When the (01-1) surface of La16SmIr15O48 (P-1) is calculated with r²SCAN (remark: 4f levels left out), the ionisation energy is 3.18 eV.
We ran r²SCAN on the BaGd2O4(001) surface (Pnma) and found that its ionisation energy is 4.62 eV.
We ran r²SCAN on the tetragonal indium(II) telluride(110) surface and found that its ionisation energy is 4.37 eV.
When the SiSeS(100) surface (P21/c) is calculated with r²SCAN+rVV10, the ionisation energy is 6.45 eV.
We ran r²SCAN on the (10-1) surface of trisodium antimonate (Na3SbO4) (P2/c) and found that its ionisation energy is 5.37 eV.
We ran r²SCAN+rVV10 on the CuPSe2(100) surface (P21/c) and found that its ionisation energy is 5.13 eV.
When the (111) surface of Nd6Mg3O2N2Se6F2 (P-1) is calculated with r²SCAN (remark: 4f levels left out), the ionisation energy is 5.06 eV.
When the Ta8MoN15(010) surface (C2/m) is calculated with r²SCAN, the ionisation energy is 4.66 eV.
When the (001) surface of CsLa3SnTe3 (P21/m) is calculated with r²SCAN, the ionisation energy is 1.01 eV.
When the (010) surface of Cu2TaO4 (P-1) is calculated with r²SCAN+U+rVV10, the ionisation energy is 5.65 eV.
We ran r²SCAN on the (100) surface of europium(II) metaborate (EuB2O4) (C2/c) and found that its ionisation energy is 1.65 eV.
When the (001) surface of K2BeH4 (Pnma) is calculated with r²SCAN, the ionisation energy is 4.68 eV.